Simulation summary

Formula  Space group  System  Theory  Remark  Result
trigonal NiPd$_5$  P$\bar{3}$m1  (10$\bar{1}$0) surface, 9.6 Å thin film  WC  -  density of states within about 0.2 eV of the Fermi level 1.800 states/eV per atom; spin polarisation near the Fermi level -49.03 %; largest spin moment on one atom 0.954 μB
HfTiSi2  Pmn21  -  GGA-PBEsol  -  density of states within about 0.2 eV of the Fermi level 0.272 states/eV per atom
delta′-NbN  P6$_3$/mmc  (10$\bar{1}$0) surface, 10.1 Å thin film  DFT-LDA  -  density of states within about 0.2 eV of the Fermi level 0.403 states/eV per atom
TiTaCo2Si2  Pmn21  (100) surface, 3.6 Å film  GGA-PBEsol  -  density of states within about 0.2 eV of the Fermi level 0.945 states/eV per atom
tetragonal AgZr$_2$  I4/mmm  (001) surface, 17.9 Å thin film  r2SCAN meta-GGA  -  density of states within about 0.2 eV of the Fermi level 0.988 states/eV per atom
hexagonal IrMn$_3$  P6$_3$/mmc  (10$\bar{1}$0) surface, 8.9 Å thin film  r2SCAN+rVV10  doubtful  density of states within about 0.2 eV of the Fermi level 0.897 states/eV per atom
1T-NbS$_2$  P$\bar{3}$m1  2D form, 1 monolayer  PBE+D3(BJ)  -  density of states within about 0.2 eV of the Fermi level 0.601 states/eV per atom
θ-CuAl$_2$  -  (101) surface, 5.6 Å thin film  GGA-PBEsol  -  density of states within about 0.2 eV of the Fermi level 0.318 states/eV per atom
orthorhombic ScMgGe$_2$  Amm2  (010) surface, 6.1 Å thin film  GGA-PBEsol  -  density of states within about 0.2 eV of the Fermi level 0.753 states/eV per atom
tetragonal IrRu  P4/mmm  -  DFT-LDA  -  density of states within about 0.2 eV of the Fermi level 0.879 states/eV per atom; mean Fermi velocity 7.006 10⁵ m/s
Li2AgPd  Fm-3m  -  vdW-DF-cx  -  density of states within about 0.2 eV of the Fermi level 0.224 states/eV per atom; mean Fermi velocity 9.365 10⁵ m/s
TiNbGe2  Cmmm  (010) surface, 7.0 Å film  r2SCAN meta-GGA  -  density of states within about 0.2 eV of the Fermi level 0.681 states/eV per atom
tetragonal Rh2EuAs2  I4/mmm  (100) surface plane, 4.0 Å thick film  DFT-LDA  -  density of states within about 0.2 eV of the Fermi level 1.461 states/eV per atom; spin polarisation near the Fermi level 41.46 %; largest spin moment on one atom 6.646 μB
tetragonal WGeSi  I4mm  -  rev-vdW-DF2  -  density of states within about 0.2 eV of the Fermi level 0.165 states/eV per atom; mean Fermi velocity 4.924 10⁵ m/s
rhombohedral B$_2$CTe  R3m  2D form, layer count 2  DFT-LDA  -  density of states within about 0.2 eV of the Fermi level 0.252 states/eV per atom
tetragonal SnCuO$_2$  P4mm  2D form, 1 monolayer  GGA-PBEsol  doubtful  density of states within about 0.2 eV of the Fermi level 0.279 states/eV per atom
1T-PtSe2  P-3m1  -  GGA-PBE  -  density of states within about 0.2 eV of the Fermi level 0.245 states/eV per atom; mean Fermi velocity 4.763 10⁵ m/s
tetragonal Ti$_2$HfN$_3$  I4/mmm  -  GGA-PBE  -  density of states within about 0.2 eV of the Fermi level 0.365 states/eV per atom
orthorhombic TaHfSi  Pnma  (010) surface, 3.6 Å thin film  optB88-vdW  -  density of states within about 0.2 eV of the Fermi level 0.779 states/eV per atom
orthorhombic BaSi  Cmcm  (100) surface, 5.0 Å thin film  GGA-PBEsol  -  density of states within about 0.2 eV of the Fermi level 1.081 states/eV per atom
orthorhombic TiGeSi  Fdd2  (010) surface, 6.5 Å thin film  GGA-PBEsol  -  density of states within about 0.2 eV of the Fermi level 0.991 states/eV per atom
trigonal VSe$_2$  P$\bar{3}$m1  2D form, 1 monolayer  rev-vdW-DF2  -  density of states within about 0.2 eV of the Fermi level 0.862 states/eV per atom
orthorhombic MoTi$_3$N$_2$  Imm2  (010) surface, 6.2 Å thin film  GGA-PBEsol  -  density of states within about 0.2 eV of the Fermi level 0.993 states/eV per atom
orthorhombic Mn$_2$YGeC  Cmcm  (100) surface, 7.4 Å thin film  GGA-PBEsol  -  density of states within about 0.2 eV of the Fermi level 0.749 states/eV per atom; spin polarisation near the Fermi level 6.14 %